First-principles data

Formula & Space group & System & Functional & Remark & Result \\
\hline
amorphous HfAl$_2$O$_5$ network & - & one N2 molecule & r2SCAN on r2SCAN+rVV10 geometries & not checked against measurements; a learned potential made the glass; for the intact gas, which may also react with the glass; in some cells counted from a lower form of the glass, or the gas is partly an ion, which semilocal DFT favours, or one of the path's saddles is unconfirmed, so the barrier may be too low, or a lower path may be missing, or the gas reacts beyond the saddle & energy barrier for diffusion along the easiest path through the glass (highest point minus lowest-energy site, median of 5 supercells) 3.72 eV \\
monoclinic HfO$_2$ & P2$_1$/c & Sc$_\text{Hf}$-Y$_\text{Hf}$ complex, charge -1, spin 1/2, about C1 symmetry, nucleus: Hf with 7 O at 2.03 to 2.22 Å, 2.22 Å from the atom with the most spin & PBEsol on HSE06 geometries & this charge is never the stable one; the isotropic part lacks core polarization & isotropic hyperfine coupling constant of ¹⁷⁷Hf -11.0 MHz; dipolar ¹⁷⁷Hf hyperfine coupling constant T (A∥ = a$_{iso}$ + 2T) -0.36 MHz \\
diffusion of Ta atoms along the Σ5 (310) symmetric tilt grain boundary ([001] tilt axis) in bcc Mo & - & - & RPBE & the same calculation in r2SCAN missed its lab check & segregation energy referenced to the solute's lowest-energy site in bulk Mo (negative values favor segregation) 0.03 eV \\
W(100) slab, initially bare, with F surface coverage of 1.3 atoms per square nanometre & - & reaction HF(g) → F(surface) + 1/2 H2(g), lateral cell area of 0.80 nm² & r2SCAN+rVV10 & this method missed its lab check; r2SCAN+rVV10's magnetism here may be an artefact & average reaction energy from zero to this coverage -1.90 eV \\
corundum (Al$_2$O$_3$) & - & Hg$_\text{Al}$, charge +2, spin 1/2, about C1 symmetry, nucleus: O with 3 Al at 1.92 to 2.10 Å and 1 Hg at 2.05 Å, 2.69 Å from the atom with the most spin & r2SCAN on HSE06 geometries & - & ¹⁷O NQCC -8.42 MHz; net spin within the atom's Voronoi cell 0.045 electrons \\
(101)-oriented alpha-cristobalite SiO$_2$ with 4.9 Q3 Si-OH surface sites per nm² & - & band of the bend of OH bonded to Si (mixed with the motion of the slab's own bonds; Si-O stretch of OH bonded to Si; the lower in wavenumber of 2 such; 2 modes per cell) at the reacting site after the step O-HfCl3* + HCOOH → O-HfCl2(O2CH)* + HCl (earlier: HfCl4 binds at O-H and loses Cl as HCl), lateral cell size 1.6 nm² & PBEsol & not checked against measurements; another conformer than in r2SCAN+rVV10; the product may have lower forms; less sure, as it couples to atoms that were held & out-of-plane IR intensity per cell 120 km/mol \\
a-InGaO (In:Ga = 1:5) & - & In atom (bonded to 6 O; 3.48 Å from the defect) at interstitial H (charge +1; as a hydroxyl; nearest metals Ga at 2.4 Å, Ga at 2.5 Å, Ga at 2.7 Å, Ga at 2.7 Å and In at 3.5 Å) & r2SCAN & such values missed their lab check, which had only other elements; a learned potential made the glass; includes a lasting rearrangement of the glass & ¹¹⁵In quadrupolar coupling constant C_Q -174 MHz; electric field gradient asymmetry parameter 0.75 \\
NH$_2$/NH-terminated β-Si$_3$N$_4$(0001) (6.0 NH$_2$ nm⁻², 6.0 NH nm⁻²) & - & loss peak (mostly the N-H stretch of hydrogen-bonded NH2 bonded to Hf and Si; the higher in wavenumber of 2 such) in the infrared difference spectrum (after less before, reacting groups only, field normal to the surface, 20 cm-1 line width) of the step N-H* + N-Hf(NH2)3* → (N)2Hf(NH2)2* + NH3 (earlier: HfCl4 binds at N-H and loses Cl as HCl, then NH3 replaces the grafted group's Cl with NH2, releasing HCl (three times)), lateral cell size 1.5 nm² & r2SCAN+rVV10 & such values missed their lab check in r2SCAN+rVV10; the product may have lower forms & vibrational frequency in the harmonic approximation 3372 cm-1 \\
parallel bilayer of CdI2-type ZnCl2 on GaS in AbbA CaB stacking & - & stacking written from the bottom layer up, anion sites capitalized, lattice mismatch fully accommodated by strain & r2SCAN+rVV10 & not checked against measurements; rough, as the fitted sliding curve is poor & interlayer shear mode frequency in the rigid-layer approximation 16.3 cm-1 \\
amorphous In-Ga-Zn oxide (In:Ga:Zn = 2:1:2) & - & Zn atom (bonded to 5 O; to 4 O without the defect; 3.03 Å from the defect) at an O vacancy with one H 3.5 Å away (charge -1; as H on metal; the missing O was bonded to 2 In and 1 Zn; the metals nearest to the vacant site are In at 1.6 Å, Zn at 1.7 Å, Zn at 1.8 Å, In at 3.6 Å and Zn at 4.0 Å) & r2SCAN & such values missed their lab check; a learned potential made the glass; metals trap two of the electrons, and in HSE06 such forms are almost never as stable as charge +1 & ⁶⁷Zn quadrupole coupling constant (C_Q) 13.1 MHz; electric field gradient asymmetry parameter 0.16 \\
Si dangling bond (backed by three C) with N in place of the Si near the interface of SiO2 on the polar faces of 4H-SiC (model 2) & - & 0.8 Å from the SiO$_2$/4H-SiC(0001) Si-face interface (interface 1), on the 4H-SiC side & HISS & one site in one model; shallow levels aren't counted & equilibrium charge state for E$_F$ = E$_{VBM}$ of 4H-SiC 1 e; stable charge state for E$_F$ at the 4H-SiC conduction band minimum -1 e \\
Al-N bond breaking by HCl(aq) in AlN modeled as an AlCl2(H2O)-NHAl(OH)2(H2O) cluster & - & 3 additional explicit water molecules, 1 M preassociated etchant, incoming ligand binds to the metal first & ωB97M-V/SMD//B3LYP-D4 & this method missed its lab check; a structure keeps a stray imaginary mode; includes the metal's uptake of water; the metal may hold too few waters; forms with a further bridge, which can be much lower, were left out & complexation free energy at 25 °C (reactant complex minus separated reactants) -45.5 kJ/mol \\
a-InGaO (In:Ga = 1:1) & - & In atom (bonded to 6 O at 2.09 to 2.29 Å), pristine, quenched model 8 & HSE06 on r2SCAN geometries & such values missed their lab check, which had only other elements; a learned potential made the glass & ¹¹⁵In quadrupolar coupling constant C_Q -143 MHz \\
tetragonal MgZnSe$_2$ & P-4m2 & Be$_\text{Mg}$, alloy with an ordered atomic arrangement & DD-RSH-CAM & a charge may not be stable; a further charge may be stable & highest stable charge q 2 e; lower limit of the stable charge states 0.00 e \\
wurtzite GaN & P6$_3$mc & Be$_\text{Ga}$-Fe$_\text{Ga}$ complex, lowest formation energy configuration for each q & HSE06 & its two charges lie on unlike sites or axes; not checked against measurements & (0/-) charge transition level above the VBM 0.66 eV; ∂(ε(0/-1) − E$_{VBM}$)/∂P -13 meV/GPa; d(E$_C$ − E$_T$)/dp, 0/-1 level 51 meV/GPa \\
B4 ZnO & - & P$_\text{O}$, spin magnetic moments of 1 and 0 μB in charge states +2 and +1, respectively & r2SCAN & one charge is never the lowest (negative U); the spin is unsure; such energies were too low in their lab check & vertical optical emission energy, conduction band to defect, charge +2 before capture 0.22 eV; vertical valence-band-to-defect transition energy, initial charge +2 1.04 eV \\
wurtzite AlN & P63mc & Si on Al's site next to a vacancy of Al, net spin 3 μB at charge +1 and 2 μB at charge 0 & r2SCAN & the spin is unsure; such barriers missed their lab check, and real ones can be far lower & ΔE$_b$ for hole capture, q = 0 (classical, from potential energy curves along the configuration coordinate) 0.07 eV; Marcus activation energy for hole capture by the defect in charge state 0 0.07 eV \\
β-Ga$_2$O$_3$ & C2/m & Li$_\text{Ga}$-N$_\text{O}$ complex, charge 0, spin 1/2, on the O site with 3 Ga at a mean 1.91 Å and the Ga site with 6 O at a mean 2.00 Å, about C1 symmetry, nucleus: Ga with 3 O at 1.80 to 1.85 Å and 1 N at 1.94 Å, 1.94 Å from the atom with the most spin & HSE06 & the isotropic part lacks core polarization & ⁶⁹Ga principal hyperfine coupling constant (smallest in magnitude) -91.9 MHz; middle principal value of A(⁶⁹Ga) by magnitude -99.8 MHz; ⁶⁹Ga principal hyperfine coupling constant (largest in magnitude) -105 MHz \\
amorphous InGaZnO_x (In/Ga/Zn molar ratio 1/3/6) & - & O atom (bonded to 3 Ga; to 3 Ga and 1 Zn without the defect; 2.32 Å from the defect) at an O vacancy holding one H (charge +1; as H on metal; the missing O was bonded to 1 Ga and 3 Zn; nearest metals Zn at 1.6 Å, Ga at 2.3 Å, Zn at 2.5 Å, Ga at 3.0 Å and Zn at 3.2 Å) & r2SCAN & not checked against measurements; a learned potential made the glass; without the cell's charged background, about 0.2 eV higher per unit of positive charge; with the core hole its sign may differ & initial-state contribution to the O 1s binding energy shift from the average over O atoms in the defect-free film 0.88 eV; ΔE$_B$(O 1s, initial state) with respect to the same site in the defect-free cell 0.01 eV \\
H-covered 4H-SiC(11-20) & - & neutral N atom on Si's site, 1.07 nm² slab cell & HSE06-D3(BJ)//r2SCAN+rVV10 & r2SCAN+rVV10 missed its lab check; includes a rearrangement of the surface; the dopant has lost some of that site's bonds & segregation energy E(top atomic layer) − E(atomic layer 5) -2.70 eV; segregation energy from the fifth to the second atomic layer (negative if favourable) -0.82 eV; energy of segregation to atomic layer 3 from atomic layer 5 (negative values favor segregation) -0.14 eV; segregation energy from layer 5 to layer 4, negative if favorable -0.07 eV \\
an O vacancy with added N near the interface of SiO2 on the polar faces of Al0.25Ga0.75N & - & 1.0 Å into the amorphous SiO2 from interface 1, the metal face, (0001), of Al0.25Ga0.75N against SiO2 & TASK & one site in one model; one charge is only metastable; the same calculation in HSE06 missed its lab check & E(+3/+2) − E$_V$, with E$_V$ of Al$_{0.25}$Ga$_{0.75}$N -0.70 eV \\
an O vacancy near the interface of amorphous Al2O3 on β-Ga2O3(-201) & - & 3.1 Å into the amorphous Al2O3 from interface 1 & HSE06 & one site in one model; shallow levels aren't counted; a lower structure may be missing & stable charge across the gap of β-Ga2O3 2 e \\
6-atom Zn cluster on the clean buckled-dimer Ge(100)-p(2×2) surface & - & minimum-energy configuration found, non-reacted with the surface & HSE06+D3(BJ)//r2SCAN+rVV10 & the same calculation in r2SCAN+rVV10 missed its lab check & cluster binding energy per atom vs. separated adatoms on the surface (positive = bound) 0.33 eV; energy released per atom on forming the adsorbed cluster from free gas-phase atoms (positive if exothermic) 1.42 eV; fragmentation energy into adsorbed clusters of 4 and 2 atoms 0.91 eV \\
amorphous In-Ga oxide (In:Ga = 3:1) & - & O atom (neighbours Ga at 1.82 Å (which has 3 O), In at 2.19 Å (6 O), In at 2.24 Å (6 O), In at 2.56 Å (6 O); 2.87 Å from the defect) at an O vacancy (charge +1; the missing O was bonded to 2 In and 1 Ga; nearest metals Ga at 1.7 Å, In at 2.3 Å, In at 2.4 Å, In at 3.1 Å and Ga at 3.5 Å) & HSE06 on r2SCAN geometries & not checked against measurements; a learned potential made the glass; this form is never the stable one in HSE06 & ¹⁷O isotropic hyperfine coupling constant -32.2 MHz; smallest-magnitude principal value of the ¹⁷O hyperfine tensor -19.5 MHz; intermediate-magnitude principal component of the oxygen-17 hyperfine interaction -19.9 MHz; largest-magnitude principal value of the ¹⁷O hyperfine tensor -57.2 MHz \\
bond-breaking step CH$_3$CH$_2$OH* → CH$_3$CHOH* + hydrogen adatom on iridium (111) with a preadsorbed PF$_3$ density of 2.9 nm⁻² & - & simulation cell of 1.03 nm² in the surface plane & harmonic transition-state theory on rev-vdW-DF2 & this method missed its lab check on clean surfaces' barriers & base-10 logarithm of the forward reaction rate constant in s⁻¹ at 200 °C 7.2; base-10 logarithm of the forward reaction rate constant in s⁻¹ at 300 °C 8.2; base-10 logarithm of the forward reaction rate constant in s⁻¹ at 400 °C 9.0; 300 °C reverse rate constant per site at unit coverages, log10(k/s⁻¹) 6.0 \\
an O vacancy holding one H in amorphous Sn-Zn oxide (Sn:Zn = 1:2) & - & mean over sites, Fermi level at the conduction band minimum, against ½O2 and ½H2 & HSE06 (relaxed in HSE06) & a learned potential made the glass; not checked against measurements; some of its traps are shallow in r2SCAN, and may ionise in a larger cell & ΔE$_f$ (charge -1) 4.14 eV \\
amorphous InGaZnO_x (In/Ga/Zn molar ratio 2/3/1) & - & O atom (bonded to 1 In and 2 Ga at 1.81 to 2.17 Å), pristine, quenched model 5 & r2SCAN & such values missed their lab check; a learned potential made the glass & ¹⁷O quadrupolar coupling constant C_Q 5.90 MHz; electric field gradient asymmetry parameter 0.19 \\
transition state for the gas-phase protolysis reaction In(CH$_3$)(NH$_2$)$_2$ + NH$_3$ → In(NH$_2$)$_3$ + CH$_4$ & - & singlet reaction channel & ωB97X-D3(BJ) & - & length of the forming H–C bond 1.43 Å; H–C Mayer bond order (forming bond) 0.48 \\
a free-standing (111) film of 6 cation layers cut from monoclinic (P21/c) Hf0.5Zr0.5O2 & - & Hf and Zr in alternate planes, bare, doped with 1 Ge for Hf per 49 Å² cell, dopants in the outermost cation layer & r2SCAN+rVV10 & not checked against measurements; includes a lasting rearrangement of the host & average ECN of Ge 3.8; mean Ge–ligand bond length 1.777 Å; avg. Ge partial charge (Bader) 2.38 e; avg. bond-vector change (far from dopants) 0.01 Å \\
H$_2$_ad → 2 H_ad on Rh(211) with a preadsorbed O layer of 7.5 atoms nm⁻² & - & simulation cell of 1.07 nm² in the surface plane & rev-vdW-DF2 & not checked against measurements & reaction energy at infinite separation of the adsorbed species -0.32 eV \\
4H-SiC & P6$_3$mc & Al$_\text{C}$, 4H, Al displaced from the h C lattice site like an interstitial adjacent to a vacancy, +3 charge state, 2 unpaired electrons, no free-carrier scattering, defect density 1×10²⁰ /cm³ & r2SCAN + T-matrix and Boltzmann transport & this method missed its lab check on dopants that give free carriers; the defect's scattering is probably a little low; leaves out scattering by the defect's spin or reorientation & mean inverse phonon lifetime at 2 THz from defect-induced force-constant changes alone 1.2 ns⁻¹; mean inverse phonon lifetime at 3 THz from defect-induced force-constant changes alone 8.2 ns⁻¹; mean inverse phonon lifetime at 4 THz from defect-induced force-constant changes alone 49 ns⁻¹; mean inverse phonon lifetime at 6 THz from defect-induced force-constant changes alone 360 ns⁻¹; mean inverse phonon lifetime at 8 THz from defect-induced force-constant changes alone 180 ns⁻¹; mean inverse phonon lifetime at 12 THz from defect-induced force-constant changes alone 180 ns⁻¹ \\
free-standing HfO$_2$ slab (parent phase: polar orthorhombic Pca21, orientation: (111), cation layers: 6) & - & P$_s$ ∥ c, OH⁻-covered positive face and H⁺-covered negative face (1 each), 2 Gd on Hf and 1 V_O per 45 Å² cell, dopants in the middle layers & r2SCAN on r2SCAN+rVV10 geometries & not checked against measurements; the doped film is only metastable; sensitive to the arrangement of H; its sign can depend on which middle layer the dopants took & doping-induced shift of the vacuum level at the positive polar face relative to that at the negative polar face 0.04 eV \\